monoclinic HfO2 (P21/c), F on O's site next to Si on Hf's site, in its lowest form at each charge | r2SCAN meta-GGA (remark: not checked against measurements) | lowest principal value of the elastic dipole (positive if it expands the crystal) (charge -1, Fermi level at the valence band top): 5.1 eV | middle principal value of the elastic dipole (positive if it expands the crystal) (charge -1, Fermi level at the valence band top): 10.5 eV | highest principal value of the elastic dipole (positive if it expands the crystal) (charge -1, Fermi level at the valence band top): 14.9 eV
4H-SiC (P63mc), As on Si's site next to B on Si's site, in its lowest form at each charge | HSE06 hybrid DFT (remark: not checked against measurements) | lowest principal value of the elastic dipole (positive if it expands the crystal) (charge 0): -7.0 eV | middle principal value of the elastic dipole (positive if it expands the crystal) (charge 0): -7.0 eV | highest principal value of the elastic dipole (positive if it expands the crystal) (charge 0): -6.4 eV